With HSE, we obtain for P substituting for N in Ga4NAs3 in Pm (1 in 4) a calculated gap between the highest occupied and lowest unoccupied levels of 0.058 eV.
Calculations on V substituting for W in Mg3WO6 in P21/c (1 in 4) with DSH (remark: doubtful: the k-mesh, or the interpolation on it, may be too coarse) yield a calculated gap between the highest occupied and lowest unoccupied levels of 1.090 eV.
With GGA-PBEsol, we obtain for substitutional Sn on the Ga site (site 4 of 4) in Al2Ga4P3Sb3 in P3m1 (1 out of 12) a calculated gap between the highest occupied and lowest unoccupied levels of 0.000 eV.
With GGA-PBEsol, we obtain for substitutional Cr on the Al site in tialite (aluminum titanate) (with 12.5% chromium) a calculated gap between the highest occupied and lowest unoccupied levels of 1.092 eV.